Calculated properties

ordered Mg0.5Zn0.5Se [No. 115], Na_Mg center, ordered compound, μi set to the pure elements by rev-vdW-DF2 with HSE06 band edges (remark: not checked against measurements) -> formation energy (EF = Eg/2) 1.62 eV, thermodynamically stable charge state at EF = E_VBM + Eg/2 -1 e
In3AlAs4 [P-43m], Ag on Al's site, an ordered alloy, with the pure elements as reservoirs by r2SCAN+rVV10 with HSE06 band edges (remark: not checked against measurements) -> formation energy (EF = Eg/2) 2.92 eV, thermodynamically stable charge state at EF = E_VBM + Eg/2 -1 e
Mg3CdTe4 [P-43m], interstitial C, an ordered alloy, with the pure elements as reservoirs by rev-vdW-DF2 with HSE06 band edges (remark: a lower state may be missing; not checked against measurements) -> formation energy (EF = Eg/2) 5.17 eV, thermodynamically stable charge state at EF = E_VBM + Eg/2 0.00 e
cubic strontium titanate, Pt_i center, μi = μi(pure element) for every species by rev-vdW-DF2 with HSE06 band edges (remark: a lower state may be missing; not checked against measurements) -> formation energy (EF = Eg/2) 3.49 eV, thermodynamically stable charge state at EF = E_VBM + Eg/2 2 e